Calculated properties

According to DFT (r2SCAN), Ho₂SiO₄Se [Pbcm] has a mean Bader basin volume (Ho) of 13.4 Å³, a mean Bader basin volume (Si) of 2.7 Å³, a mean Bader basin volume (O) of 12.8 Å³ and a mean Bader basin volume (Se) of 29.4 Å³.
At the r²SCAN+rVV10 level, MnCr2VTe6 [R3] shows a plasma frequency of 1.35 eV, a rms Fermi velocity of 1.92 ×10⁵ m/s, a resistivity times mean free path of 57.5 ×10⁻¹⁶ Ω m², a lowest plasma frequency of 1.32 eV, a highest plasma frequency of 1.42 eV and a resistivity times mean free path along best axis of 57.4 ×10⁻¹⁶ Ω m².